When Sb2SeS3 [Cm] is calculated with rVV10, the energy of mixing from SbSe2 and SbS2 in the C2/m structure is -0.474 meV/atom.

We ran vdW-DF3-opt2 on a thin film exposing the (11-20) face of CaAuAs (ca. 11 Å thick, in the ordered crystal's own setting, outermost As sites occupied by Bi) and found that its density of states within about 0.2 eV of the Fermi level is 0.294 states/eV per atom.

We ran DFT (r2SCAN) on TiCu3(10-10) surface [P63/mmc] (9.2 Å thick film) and found that its surface energy is 1.64 J/m².

When Ga2SeS [Pmn21] is calculated with HSE06+D3, the volume is 23.5 Å³ per atom.

We ran HSEsol+SOC on Ta8Rh2GaSn [P422] and found that its calculated band gap is 0.00 eV.

When the (100) surface of CsTlCu2Cl4 [I222] (7.4 Å film) is calculated with r2SCAN+D3(BJ)-ATM, the calculated smallest direct gap is 3.244 eV.

When HfAuCuZn [F-43m] is calculated with DFT (PBEsol), the bulk modulus is 153 GPa.

When MgSc4Ag5 [P4/mmm] is calculated with HSEsol, the density of states within about 0.2 eV of the Fermi level is 0.568 states/eV per atom.

We ran DFT (PBEsol) on SrRuPb2O6(001) surface [P21/c] (16.6 Å thick film) and found that its mean distance to the nearest neighbour is 2.044 Å, its distance between the film's outermost nuclei is 16.01 Å and its shortest distance between two atoms is 1.792 Å.

When Cd substituting for Cu in AgCu2I4 [P-42m] (1 in 8) is calculated with DFT (r2SCAN), the substitution energy is -1.44 eV.

When Ba at the La position (BaLa) in La4AgGa [P4/mcc] (1 in every 16 substituted) is calculated with DFT (PBEsol), the substitution energy is 0.56 eV.

We ran DFT (r2SCAN) on Sc5Sb2P2Se [C2/m] and found that its mean distance from Sb to its 6 nearest neighbours is 2.864 Å and its mean distance from P to its 6 nearest neighbours is 2.722 Å.

We ran DFT (PBEsol) on a neutral vacancy on the O sublattice (VO) (next to 1 Ag, 1 Pd and 2 Sc) in Sc3PdAg3O8 [C2/m] (30-atom supercell) and found that its calculated widest gap near the Fermi level is 0.702 eV and its calculated gap between filled and empty levels is 0.702 eV.

We ran SOGGA on MnFe8(110) surface [I4/mmm] (11.8 Å thick film) (remark: doubtful: it includes the strain energy of another functional's geometry) and found that its surface energy is 3.08 J/m².

When Nb8Mn [I4/mmm] is calculated with DFT (r2SCAN), the density of states within about 0.2 eV of the Fermi level is 1.138 states/eV per atom.

We ran DFT (r2SCAN) on RuPt(110) surface [P4/mmm] (7.6 Å thick film) and found that its work function is 5.42 eV.

We ran DFT (PBEsol) on Cd substituting for Ga (next to 1 As and 3 P) in Ga3P2As [P63mc] (1 in 24) and found that its substitution energy is 1.25 eV.

When Zn2ZrF8 [C2/m] is calculated with SCAN+rVV10, the calculated band gap is 5.24 eV.

When a neutral vacancy on the Fe sublattice (VFe) (site 2 of 4) in Ti3Fe8Al [R3m] (36-atom supercell) is calculated with DFT (r2SCAN) (remark: doubtful: the average over energy may be far from the value at the Fermi level itself, and can even change the other way), the density of states within about 0.4 eV of the Fermi level is 0.608 states/eV per atom.

We ran DFT (PBEsol) on Rb3BAs2(110) surface [C2/c] (6.5 Å thick film) and found that its calculated band gap is 1.11 eV.

When Cd2Hg4ZnTe7 [Cm] is calculated with DFT (r2SCAN), the lattice constant a is 7.961 Å, the lattice constant b is 13.79 Å and the lattice constant c is 26.48 Å.

When Zr7TiN8 [P4/mmm] is calculated with DFT (r2SCAN), the lattice constant a is 6.433 Å and the lattice constant c is 4.554 Å.

When a neutral P-on-Si antisite in a sheet of SiP (64-atom cell, P-rich) is calculated with DFT (r2SCAN), the formation energy is 1.20 eV.

We ran TASK on Cd4HgSeTe4 [Imm2] and found that its calculated band gap is 1.17 eV.